First-principles data

According to HSE06 ΔSCF on r²SCAN+rVV10 geometries, an F atom (bonded to Mo; F-Mo 1.86 Å) of intact adsorbed MoF6 on hydroxylated monoclinic HfO2(-111), with 2.3 terminal OH and 2.3 bridging OH per nm² (coverage 0.76 per nm²) (remark: its lab check passed, but had no case like this; partly dissociated, with a bond stretched by over 18%) has a binding energy E_b of the fluorine 1s level with respect to the vacuum level of the surface without adsorbates (calibrated to one measured line) of 689.76 eV.

At the PBEsol ΔSCF on r²SCAN+rVV10 geometries level, an F atom (bonded to C; one of 2 alike) of intact adsorbed CHF3 on amorphous Al2O3 with 7.2 F atoms/nm² (0.90 nm⁻² coverage) (remark: its lab check passed, but had no case like this; one small patch, and a learned potential made the glass; the surface is metastable, as it has a lower form) shows a binding energy E_b of the fluorine 1s level with respect to the vacuum level of the surface without adsorbates (calibrated to one measured line) of 695.22 eV.

At the HSE06 ΔSCF on r²SCAN+rVV10 geometries level, an F atom (bonded to Si of the surface; one of 2 alike) of reacted ClF3 (split into CH3Cl (with CH3 from the slab, with no bond to the surface), CH3F (with CH3 from the slab, with no bond to the surface) and 2 × F (on Si)) on α-cristobalite SiO2(101) with 2.4 OSiMe3 and 2.4 OH per nm² (coverage 0.61 per nm²) (remark: its lab check passed, but had no case like this; one of several forms of this termination; other products may be lower) shows a binding energy E_b of the fluorine 1s level with respect to the vacuum level of the surface without adsorbates (calibrated to one measured line) of 690.89 eV.